Computed values

* BaNi2P3 in P21/c: r2SCAN meta-GGA DOS within ~0.4 eV of E<sub>F</sub> 0.257 states/eV per atom
* SnSi4Ge5 in R3m, neutral Ge vacancy (site 2 of 5), 30-atom cell: optB88-vdW DOS within ~0.4 eV of E<sub>F</sub> 0.200 states/eV per atom
* hcp Al in #194, substitutional lithium impurity (Li<sub>Al</sub>), 4.17% Li-doped: WC DOS within ~0.4 eV of E<sub>F</sub> 0.420 states/eV per atom
* La<sub>8</sub>AuZn<sub>2</sub> in #2, neutral zinc vacancy (V<sub>Zn</sub>), supercell size: 33 atoms: DFT (PBEsol) DOS within ~0.4 eV of E<sub>F</sub> 1.229 states/eV per atom
* Nb5Ir7 in Pmm2, Ag substituting for Ir (site 5 of 5), 1 in 14: DFT (PBEsol) DOS within ~0.4 eV of E<sub>F</sub> 0.812 states/eV per atom
* TaCo<sub>4</sub>Ag in #216: HSE06 hybrid DFT (remark: doubtful: the cells may be in different spin or electronic states, so their differences needn't come from the stated change) DOS within ~0.4 eV of E<sub>F</sub> 0.544 states/eV per atom, spin polarization around the Fermi energy -42.26 %, highest spin moment of any atom 1.931 μ_B
* TiTa<sub>5</sub>W<sub>6</sub> in #71: r2SCAN meta-GGA DOS within ~0.4 eV of E<sub>F</sub> 0.870 states/eV per atom
* Zr6RuTe2 in P-62m: HSE12s DOS within ~0.4 eV of E<sub>F</sub> 0.586 states/eV per atom, G<sub>Hill</sub> 69.11 GPa, Hill-averaged Young's modulus 175.5 GPa, C<sub>11</sub> 214.6 GPa, C<sub>12</sub> 88.54 GPa, C<sub>13</sub> 85.69 GPa
* Pt<sub>5</sub>Al in #189: HSE06 hybrid DFT DOS within ~0.4 eV of E<sub>F</sub> 0.693 states/eV per atom
* Ta<sub>10</sub>W<sub>8</sub>CoRu in #139: vdW-DF2 DOS within ~0.4 eV of E<sub>F</sub> 0.655 states/eV per atom
* Ti<sub>2</sub>Pt<sub>9</sub>Ge in #123, copper-on-platinum substitution (Cu<sub>Pt</sub>) (site 1 of 4), 1 out of 18: r²SCAN+rVV10 DOS within ~0.4 eV of E<sub>F</sub> 0.511 states/eV per atom
* Ir<sub>2</sub>NiCu<sub>2</sub>Al<sub>3</sub> in #35, neutral interstitial hydrogen atom (H<sub>i</sub>), supercell size: 32 atoms: MS-B86bl DOS within ~0.4 eV of E<sub>F</sub> 0.478 states/eV per atom
* Zr<sub>3</sub>TiN<sub>4</sub> in #12: AM05 DOS within ~0.4 eV of E<sub>F</sub> 0.375 states/eV per atom
* MgHfZn<sub>2</sub> in #225, cadmium-on-magnesium substitution (Cd<sub>Mg</sub>), 1 out of 8: r²SCAN+SOC DOS within ~0.4 eV of E<sub>F</sub> 0.308 states/eV per atom
* CeCoSi<sub>2</sub> in #63, aluminum-on-silicon substitution (Al<sub>Si</sub>) (3-fold site), 1 out of 16: DFT (PBEsol) (remark: doubtful: two programs disagree under PBEsol) DOS within ~0.4 eV of E<sub>F</sub> 1.445 states/eV per atom
* Sr2AgSn5 in I4mm: rev-vdW-DF2 DOS within ~0.4 eV of E<sub>F</sub> 0.410 states/eV per atom
* SrPF in #63: DFT (PBEsol) (remark: doubtful: it relaxed to a cell whose proportions differ from the given one's by over 8%) DOS within ~0.4 eV of E<sub>F</sub> 0.148 states/eV per atom
* MoPd<sub>9</sub>Ag<sub>2</sub> in #123, gold-on-palladium substitution (Au<sub>Pd</sub>) (site 1 of 4), 1 out of 18: DFT (PBEsol) DOS within ~0.4 eV of E<sub>F</sub> 0.996 states/eV per atom
* layered perovskite Sr<sub>2</sub>RuO<sub>4</sub> in #139: DFT (PBEsol) DOS within ~0.4 eV of E<sub>F</sub> 0.457 states/eV per atom
* CaMgAg<sub>2</sub>Au<sub>3</sub> in #5: rVV10 DOS within ~0.4 eV of E<sub>F</sub> 0.326 states/eV per atom
* Ca<sub>6</sub>O<sub>5</sub>F in #12: r²SCAN+D3(BJ) DOS within ~0.4 eV of E<sub>F</sub> 0.176 states/eV per atom
* Ti<sub>9</sub>In<sub>3</sub>O<sub>2</sub> in #164: DFT (PBEsol) DOS within ~0.4 eV of E<sub>F</sub> 1.071 states/eV per atom
* Ba<sub>2</sub>Au in #139, calcium-on-barium substitution (Ca<sub>Ba</sub>), 1 out of 18: HSEsol DOS within ~0.4 eV of E<sub>F</sub> 0.748 states/eV per atom
* Ba3Sr3Ca8 in P-1, neutral Sr vacancy (next to 4 Ba, 6 Ca and 2 Sr), 28-atom cell: OFR2 DOS within ~0.4 eV of E<sub>F</sub> 1.369 states/eV per atom
* NbMoB in #11: DFT (PBEsol) DOS within ~0.4 eV of E<sub>F</sub> 0.388 states/eV per atom
* TaNbMo<sub>2</sub>C<sub>2</sub> in #156: DFT (PBEsol) DOS within ~0.4 eV of E<sub>F</sub> 0.377 states/eV per atom
* Ta3Mo5 in Im-3m, neutral Ta-on-Mo antisite (next to 8 Mo), 32-atom cell: MGGAC DOS within ~0.4 eV of E<sub>F</sub> 0.591 states/eV per atom
* InNiGe in #216, neutral indium vacancy (V<sub>In</sub>), supercell size: 24 atoms: r2SCAN meta-GGA DOS within ~0.4 eV of E<sub>F</sub> 0.471 states/eV per atom
* Pt<sub>3</sub>Pd<sub>5</sub> in #166, neutral platinum antisite on the palladium site (Pt<sub>Pd</sub>) (site 1 of 3), supercell size: 32 atoms: HSE03 DOS within ~0.4 eV of E<sub>F</sub> 1.305 states/eV per atom
* Pt<sub>5</sub>GaP in #123, neutral gallium antisite on the platinum site (Ga<sub>Pt</sub>) (11-fold site), supercell size: 28 atoms: DFT (PBEsol) DOS within ~0.4 eV of E<sub>F</sub> 0.332 states/eV per atom
* Ca2Rh3P in R-3m: DFT (PBEsol) DOS within ~0.4 eV of E<sub>F</sub> 0.507 states/eV per atom
* MgSc4In3 in Pmma, neutral Sc vacancy (site 1 of 2), 32-atom cell: DFT (PBEsol) DOS within ~0.4 eV of E<sub>F</sub> 0.841 states/eV per atom